Computed values

According to r²SCAN, NiPdSi (P-62m) has a calculated band gap of 0.00 eV.

According to r²SCAN, MgBeSiO4 (Pnma) has a calculated band gap of 6.60 eV.

At the r²SCAN level, Ti7Ta5C9 (Cm) shows a calculated band gap of 0.00 eV.

According to HSE06, CaInGaO4 (Pnma) has a calculated band gap of 4.12 eV.